Crystal; Space group; System; Method; Remark; Result
SiO2; P212121; +1% biaxial strain in the (001) plane, other dimensions held; MACE-MPA-0 (machine-learned potential); -; "E(ε) − E(0) 0.510 meV atom⁻¹; mean in-plane normal stress in the tension-positive convention 0.506 GPa"
AlNi6Ga; P4/mmm, #123; -; HSE; -; net spin moment 0.3 μ_B/atom
TiSiO4; Cmmm, #65; -; GW (G0W0@HSE06); -; computed bandgap 3.3 eV
Fe2Ni9Sn; P4/mmm, #123; -; rVV10; -; volume 12 A^3/atom
monoclinic FeNbO4; P2/c, #13; -; GGA-PBEsol; -; effective mass of electrons 2.70 m₀
MgNi5Sn; P4/mmm, #123; -; GGA-PBEsol; without LO-TO splitting; highest optical phonon frequency at Γ 371 cm-1
Hf2Ta2S5Se3; P3m1, #156; at 3 GPa; rev-vdW-DF2; -; volume 20 A^3/atom
UTcC2; Pnma; +4.5% shear strain between [001] and [100]; GGA-PBEsol; -; "N(E) within ~0.4 eV of E_F 1.135 states/eV per atom; E(ε) − E(0) 11.40 meV atom⁻¹; tangential stress 7.065 GPa"